DFT results

r2SCAN+rVV10 predicts that a gain peak (mostly the umbrella of CH3 bonded to C) in the infrared difference spectrum (after less before, reacting groups only, field normal to the surface, 20 cm-1 line width) of the step Ru(dmbd)(CO)3 → Ru(dmbd)(CO)2* + CO* (dmbd = 2,3-dimethylbutadiene) on Mo(110) with no preadsorbed species (1.1 nm² supercell) (remark: not checked against measurements; the product may have lower forms) has an infrared intensity gained (per cell, as that of one line of the same height) of 1.8 km/mol.